excess carbon atom in a-Ta$_{4}$N$_{5}$, lowest-energy site, averaged over cells by DFT-r2SCAN (remark: a learned potential made the glass) => distance from C to the nearest host atom 2.05 Å, coordination number of C 5
excess carbon atom in a-TiSi, mean over cells, at the highest saddle of the easiest endless path by DFT-r2SCAN (remark: a learned potential made the glass) => distance from C to the nearest host atom 1.85 Å, coordination number of C 4.3